{"compound": "Cd2 Cu1 In1 S4", "space_group": "I4̄2m", "method": "r²SCAN", "atomic volume [Å³/atom]": 23.3}
{"compound": "Ba1 Be1 H1 P1", "space_group": "P3m1", "method": "SevenNet-l3i5 (machine-learned potential)", "atomic volume [Å³/atom]": 17.7}
{"compound": "Al1 Cu1 Ni1 Zr1", "space_group": "F4̄3m", "system": "substitutional Ga impurity at the Al site (Ga_Al), 1 in 8", "method": "r²SCAN+rVV10+SOC", "substitutional energy [eV]": 0.19}
{"compound": "Al1 Ga1 N2 Ti4", "space_group": "P6̄m2", "method": "PET-OMAD-S (machine-learned potential)", "elastic stiffness constant C44 [GPa]": 111.3, "Poisson's ratio from the Hill-averaged bulk and shear moduli": 0.219, "polycrystalline longitudinal sound velocity [km s⁻¹]": 7.397, "speed of sound (shear waves, polycrystal) [km s⁻¹]": 4.435, "elastic Debye temperature θD [K]": 625.2}
{"compound": "Ag1 In5 Se8", "space_group": "P4̄2m", "method": "PBEsol", "bulk modulus [GPa]": 31}
{"compound": "As3 In8 P4 Sb1", "space_group": "P3m1", "system": "substitutional S impurity at the As site (S_As) (site 3 of 3), 1 in 9", "method": "r²SCAN+SOC", "remark": "doubtful: it includes the strain energy of another functional's geometry", "substitutional energy [eV]": 0.22}
{"compound": "UPS", "space_group": "P4/nmm", "system": "neutral P-on-S antisite, 24-atom cell", "method": "PBEsol", "average outward relaxation of the first-neighbor shell around the defect [Å]": -0.009, "maximum host-atom displacement Δr_max [Å]": 0.054}
{"compound": "Ag3 Ga1 Y4", "space_group": "R3̄m", "system": "neutral Y vacancy (V_Y) (next to 7 Ag and 1 Ga), 32-atom cell, from the pure elements", "method": "LDA", "remark": "doubtful: it includes the strain energy of another functional's geometry", "ΔEf [eV]": 2.46}
{"compound": "Bi2 Ni1 O6", "space_group": "P4₂/mnm", "system": "(001) slab, 19.5 Å film", "method": "PBEsol+DMFT", "maximum PM-phase persistent d-shell moment [Bohr magnetons]": 1.553, "maximum short-time (τ = 0) d-shell moment [Bohr magnetons]": 1.712, "mass enhancement m*/m": 2.209}
{"compound": "Mg2 O1 Sc6", "space_group": "Fm3̄m", "system": "(111) slab, 20.8 Å film", "method": "r²SCAN", "WF [eV]": 3.89}
{"compound": "Ag2 Ir1 Zn5", "space_group": "C2/m", "system": "neutral Ir vacancy (V_Ir), 32-atom cell, from the pure elements", "method": "HSE06", "remark": "doubtful: it includes the strain energy of another functional's geometry", "ΔEf [eV]": 1.21}
{"compound": "Ir2BiSbSe2", "space_group": "P21", "method": "TASK", "onset energy of strong light absorption (abs. coeff. 10/μm) [eV]": 1.835, "reflectance at 589 nm [%]": 48.48, "real part of the complex refractive index at 589 nm": 5.333, "589 nm extinction coefficient": 1.138, "real part of the complex refractive index at 193 nm": 1.883, "193 nm extinction coefficient": 2.364}
{"compound": "Ce1 Ni9 Si2", "space_group": "I4₁/amd", "method": "HSE06", "enthalpy of formation [eV per atom]": -0.41}
{"compound": "Ba2 O5 W1", "space_group": "Pnma", "system": "substitutional Mn impurity at the W site (Mn_W), 1 in 4", "method": "PBEsol", "cell spin magnetic moment [Bohr magnetons]": 1, "maximum local spin moment [Bohr magnetons]": 0.855}
{"compound": "Ge1 Mn2 Rh3", "space_group": "P3̄m1", "method": "MACE-MPA-0 (machine-learned potential)", "atomic volume [Å³/atom]": 14.1}
{"compound": "Al3 Ru4 Ti1", "space_group": "I4/mmm", "system": "neutral Ti vacancy (V_Ti), 32-atom cell, from the pure elements", "method": "PBEsol", "ΔEf [eV]": 5.23}